Calculated properties

At the HSE06+D3(BJ) level, BiGaTe3 [Cmc21, orthorhombic] shows a calculated VBM–CBM gap of 1.25 eV.
At the DFT-PBEsol level, GeSiTi [F222, orthorhombic] shows an electronic density of states near the Fermi level (within about 0.2 eV) of 0.368 states/eV per atom, a Drude plasma energy ħω_p averaged over directions of 4.986 eV and a mean ρ_0 × λ over crystal directions of 13.08 10⁻¹⁶ Ω m².